First-principles data

According to r2SCAN+D4, Nd2BC (space group C2/m, monoclinic) has a modulus of rigidity (G) of 26 GPa and a Young's modulus of elasticity of 66 GPa.

According to r²SCAN, ZnBe3Se4 (space group P-43m, cubic) has a modulus of rigidity (G) of 47 GPa and a Young's modulus of elasticity of 117 GPa.